formula, space group, case, theory, remark, result
HfZrGe2O8, C2, "Sb substituting for Ge (site 2 of 2), 1 in 4", r²SCAN, -, cell parameter a 7.043 Å; b 10.54 Å; cell length c 4.974 Å; average distance from the dopant site to its 4 nearest neighbors 1.999 Å; ΔV_atom/V_atom 3.797 %
GeBi2Te4, R3m, "sheet, 2 layers", PW91, doubtful, workfunction 5.36 eV
PtSn₂S₂Se₄, No. 8, "Br_S (next to 2 Pt and 1 Sn), 1 in every 6 substituted", PBE+D3(BJ), -, ΔE_sub 0.27 eV
BiSbSeTe2, R3m, "sheet, 1 layer", HSE06@PBE, doubtful, EA 4.13 eV